First-principles data

According to dielectric-dependent range-separated hybrid r2SCAN, intralayer interstitial Pd in free-standing monolayer WSe<sub>2</sub> (2H phase) (remark: a charge is only barely stable) has a most stable charge with Fermi level in mid gap of 0.00 e, a highest stable charge of 2 e and a lowest stable charge of -2 e.